crystalline borazine (BNH₂), at 0.5 GPa
functional: r²SCAN+D3(BJ)
lowest zone-centre optic mode frequency (negative when imaginary): 54.87 1/cm

Au2Cu3 in I4/mmm
functional: PET-MAD-S 1.6 (machine-learned potential)
lowest zone-centre optic mode frequency (negative when imaginary): 82.76 1/cm

hexagonal Ru₂Ge in P6₃/mmc
functional: PET-OMat-S (machine-learned potential)
lowest zone-centre optic mode frequency (negative when imaginary): -104.9 1/cm

rhombohedral Hf₄Mo in R3̄m
functional: SG4
lowest zone-centre optic mode frequency (negative when imaginary): 73.54 1/cm

orthorhombic Fe₆Pd₅Ni in Immm
functional: MACE-MPA-0 (machine-learned potential)
lowest zone-centre optic mode frequency (negative when imaginary): 80.66 1/cm

trigonal Hg₃Zn₃S₂Se₄ in P3m1
functional: DFT-r2SCAN
lowest zone-centre optic mode frequency (negative when imaginary): 14.90 1/cm

trigonal RuCoAg₂Al₆ in P3m1
functional: DFT-PBEsol
lowest zone-centre optic mode frequency (negative when imaginary): 79.44 1/cm

orthorhombic Mg₄Sn₃ in Immm
functional: DFT-PBEsol
lowest zone-centre optic mode frequency (negative when imaginary): 40.59 1/cm